| Formula | Space group | Method | Result |
|---|---|---|---|
| NaScCl4 | Pbcn, orthorhombic | r2SCAN | magnetic moment per atom 0.0 μ_B/atom |
| Mg3V2O8 | Cmce, orthorhombic | Boltzmann equation in r²SCAN+U+rVV10 | off-diagonal share of the phonon thermal conductivity at 300 K in an r2SCAN+U BTE calculation 5.60 %; minimum over directions of the lattice thermal conductivity κ_l at 300 K from Boltzmann transport using r2SCAN with a Hubbard U correction 9.27 W m⁻¹ K⁻¹; r2SCAN+U Boltzmann-transport phonon thermal conductivity anisotropy factor (highest/lowest direction) at T = 300 K 1.26; average frequency-normalised phonon broadening at 300 K from r2SCAN+U Boltzmann transport calculations 1.33 %; directionally averaged lattice thermal conductivity κ_lat at 300 K from r2SCAN+U with van der Waals corrections 10.46 W m⁻¹ K⁻¹ |